According to ωB97M-V//ωB97X-D3(BJ), gaseous TiCl(NH3) (name: amminechlorotitanium) (remark: not checked against measurements; a ground state's spin is unsure) has a vertical ionisation energy (VIE) of 5.95 eV and an IE_ad of 5.73 eV. According to r²SCAN+rVV10, H2S adsorbed on bare α-Al2O3(0001) (coverage 0.73 per nm², intact) (remark: not checked against measurements; at best metastable, as a reacted form is lower in r2SCAN+rVV10) has an adsorption energy E_ads (negative = exothermic) of -1.02 eV. According to RPBE on rescaled r²SCAN geometries, an isolated [110] nanowire with a diameter of 0.49 nm, made of TiN (#225) (6 atoms per repeat, as Ti3N3) has an electronic density of states at the Fermi energy, N(E_F) of 0.481 states/(eV atom). According to B2GP-PLYP-D3(BJ)//ωB97X-D3(BJ), electron-impact cracking of ZnI2 gas to ZnI⁺ + I + 2e⁻ (remark: not checked against measurements) has a 0 K thermochemical threshold energy of 11.43 eV. At the harmonic transition-state theory on optB88-vdW//rev-vdW-DF2 level, the elementary step CH2C* + O* → CHC* + OH* on Rh(111) (remark: the same calculation in rev-vdW-DF2 missed its lab check on barriers) shows a base-10 logarithm of the per-site forward rate constant in s⁻¹ at 200 °C and unit coverages of -2.0, a base-10 logarithm of the per-site forward rate constant in s⁻¹ at 300 °C and unit coverages of 0.7, a base-10 logarithm of the per-site forward rate constant in s⁻¹ at 400 °C and unit coverages of 2.6 and a log10 k_b (s⁻¹ per site, unit coverages) at 300 °C of 6.0. At the harmonic transition-state theory on RPBE//rev-vdW-DF2 level, the reaction Ta(NH)I4* → TaI4* + NH* on N-terminated ε-TaN(10-11) shows a log10 of the forward rate constant in s⁻¹ at 200 °C of 1.2, a log10 of the forward rate constant in s⁻¹ at 300 °C of 3.2, a log10 of the forward rate constant in s⁻¹ at 400 °C of 4.6 and a log10 k_b (s⁻¹ per site, unit coverages) at 300 °C of 0.7. At the ωB97X-D3(BJ) level, gaseous MoHF4⁺ (singlet, rearranged, cation of: tetrafluorohydridomolybdenum) (remark: lacks the spin-orbit correction) shows a Mo–H interatomic distance of 2.770 angstrom and a shortest molybdenum–fluorine distance of 1.796 angstrom. According to a mean-field microkinetic model on r²SCAN+rVV10//rev-vdW-DF2 (worse than guessing on published processes), three-step thermal ALD of WSi2 with WOF4, SiHCl3 and H2 pulses, in that order, on Si-terminated tetragonal WSi2(112) (doses: 10 Pa for 2 s then 100 Pa for 10 s then 100 Pa for 10 s, with 5 s purges) (remark: this model missed its lab check; some by-products' volatility is assumed; saturation is unsure, as dense layers rebuild the surface; no growth of WSi2; that may be false, as this functional puts deposition too far uphill; not yet steady) has a net areal density of Si atoms added per cycle at 400 °C of 0.00 atoms/nm² and a net areal density of W atoms added per cycle at 400 °C of 0.030 atoms/nm². At the PBEsol on r²SCAN+rVV10 geometries level, a Wulff-shaped particle of tetragonal (P42/nmc) Hf0.5Zr0.5O2 (with water at a chemical potential of -1.5 eV from a free molecule's energy at 0 K, from bulk and surface energies alone) (remark: the same calculation in r2SCAN+rVV10 missed its lab check; rough under about 2 nm) shows an equivalent sphere diameter below which it is more stable than the monoclinic (P21/c) phase (at that phase's density) of 0.72 nm. According to HISS, Os_Ge in diamond-cubic Ge (net spin 0 μB at charge 0 and 1 μB at charge -1) (remark: this method missed its lab check) has a (0/-1) thermodynamic transition level above the valence band edge of 0.92 eV and a (0/-1) thermodynamic transition level below the conduction band edge of 0.14 eV. According to optB88-vdW//rev-vdW-DF2, Al(CH3)2Cl* on Al-terminated θ-CuAl2(001) (remark: the same calculation in rev-vdW-DF2 missed its lab check) has an E_ads (negative if bound) of -1.39 eV and a formation energy (reference phases: Al(s), CH4(g), HCl(g), H2(g)) of -1.46 eV. At the r²SCAN+rVV10 level, MoCl5 adsorbed on a full inhibitor layer of aniline (bound by aniline → C6H6N* + ½ H2; 2.6 per nm²) on bare (110) face of molybdenum (1.54 nm² cell) (remark: the adsorbed precursor is ionized, so this holds only at about one per cell) shows a shortest distance from the molecule's Cl to an inhibitor's H of 2.27 angstrom, a Δz of the precursor's Mo from the undisturbed layer's top heavy atom, positive above it of 3.3 angstrom and a net charge of the adsorbed molecule by Bader charge analysis of -0.88 e. At the r²SCAN + spin-orbit coupling + Boltzmann transport with a constant mean free path level, L12 YPd3 (#221) (r2SCAN structure) (remark: the same calculation in r2SCAN missed its lab check) shows an apparent charge-carrier density from the modulus of the mean Hall constant at 295 K of 4.35 ×10²² cm⁻³ and a Hall mobility at 295 K divided by the mean free path in nm of 0.865 cm²/(V s). According to ωB97M-V/C-PCM//B3LYP-D4, aqueous-phase acidic hydrolysis of the silicon–nitrogen bond by H3O⁺ in silicon nitride modeled as the Si(NH2)3-NHSi(NH2)3 cluster (3 further explicit waters, etchant at 1 mol/L, associative path) (remark: this method missed its lab check) has a Gibbs free energy change from the separated reactants to the fourth intermediate (an adduct) at 25 °C of -25.7 kJ mol⁻¹, a Gibbs energy change from the separated reactants to the fifth intermediate (adduct) at 25 °C of -67.2 kJ mol⁻¹, a relative free energy of TS6 (Si-N scission, 25 °C, isolated reactants = 0) of -44.5 kJ mol⁻¹ and a G(product complex) − G(separated reactants) at 25 °C of -129.2 kJ mol⁻¹. According to HSE06 hybrid DFT, a Si atom (bonded to 1 O at 1.67 Å and 3 C at 1.81 to 1.92 Å; 1.8 Å from the defect's centre; 0.8 Å into the 4H-SiC from the interface) at a C dangling bond (backed by three Si) (charge -1; 0.8 Å into the 4H-SiC from the interface) in a stack of SiO2/4H-SiC(11-20) (remark: one small model of the interface) has a q_Si (IAO, ground state) of 1.25 e. At the HSE06-D3(BJ)//r²SCAN+rVV10 level, the etch step (*O)3SiF + HCl(g) → (*O)2SiClF + *OH (HCl breaking the Si-O back bond) on OH-terminated α-cristobalite SiO2(101) (4.9 single silanols/nm²) (1.63 nm² cell) (remark: not checked against measurements) shows an E_ads of the reactant prior to reaction (more negative = stronger binding) of -0.49 eV, a reaction energy relative to the separated reactants of 0.80 eV and a reaction energy ΔE = E(product) − E(separated reactants), most favorable site found of 0.11 eV. According to r²SCAN+rVV10, the etch step *NH + HBr(g) → Br (on 1 Si) + *NH-H (HBr splitting its H-Br bond; once the site has reacted with 1 HBr) on bare β-Si3N4(0001) (1.50 nm² cell) (remark: the surface is metastable, as it has a lower form) has a N-H distance at the transition state (a bond that the reaction forms) of 2.07 Å, a scissile Br–H bond length in the transition structure of 1.47 angstrom and a lower bound on the magnitude of the TS imaginary frequency of 523 cm⁻¹. At the HSE06 on r²SCAN+rVV10 geometries level, polar orthorhombic (Pca21) ZrO2 with La on 3.12% of the cation sites, Ga on 3.12% of the cation sites and compensating vacancies on 1.56% of the O sites (stress-free, one quasi-random Zr30LaGaO63 cell) (remark: not checked against measurements) shows a calculated bandgap energy (counting any defect levels) of 5.01 eV. At the r2SCAN meta-GGA level, the bcc W(110) / 12.3 Cl atoms per nm² / bcc W(110) junction (listed from the bottom up, close-packed rows parallel) (remark: this method missed its lab check; an idealized interface; a small or negative work is unsure; a lower structure may exist) shows a lowest work of separation over all cuts of 0.07 J/m2. At the a collision-limit estimate on r²SCAN-D4//PBE0-D3(BJ) level, the gas-phase reaction GaMe2(NCO) → GaMe2 + NCO (remark: not checked against measurements) shows a log₁₀ of the upper-bound high-pressure-limit rate coefficient in s⁻¹ at 200 °C of -30.5, a log₁₀ of the upper-bound high-pressure-limit rate coefficient in s⁻¹ at 300 °C of -21.9 and a log₁₀ of the upper-bound high-pressure-limit rate coefficient in s⁻¹ at 400 °C of -15.9. At the r²SCAN+rVV10//rev-vdW-DF2 level, CH3N(CH2)CH2_ads → CH3N(CH)CH2_ads + H_ads on aluminum-terminated RuAl(100) (remark: the same calculation in rev-vdW-DF2 missed its lab check) shows a reaction barrier measured from the adsorbed reactant of 1.32 eV. At the HSE06 hybrid DFT level, Si_i in cubic AlAs (remark: a lower state may be missing; this method missed its lab check) shows a (+2/0) thermodynamic transition level above the valence band edge of 1.27 eV and a (+2/0) thermodynamic transition level below the conduction band edge of 0.82 eV. According to PBE0-D3(BJ), the gas-phase reaction Ti(C5Me5)(OMe)3 → Ti(OMe)3 + C5Me5 has a shortest Ti-C distance to the leaving ligand in the reactant of 2.358 angstrom, a longest Ti-C bond length to the leaving ligand in the reactant of 2.402 angstrom, a total Wiberg-Mayer bond order to the leaving ligand of 1.10, a total Bader charge of the departing ligand in the reactant complex of -0.39 e and an electronic dissociation energy to frozen fragments of 404 kJ mol⁻¹. According to r2SCAN meta-GGA, F occupying the oxygen site in a-Ga2O3 (charge -1, as a fluoride ion, with two electrons trapped near it, with F bonded to Ga at 1.96 Å, Ga at 1.99 Å) (remark: a learned potential made the glass; the ion has left its site, so it's more like an interstitial near a neutral vacancy) has a harmonic wavenumber of the highest localised defect vibration (host immobilised) of 445 cm⁻¹ and a q_Bader of that F of -0.80 e.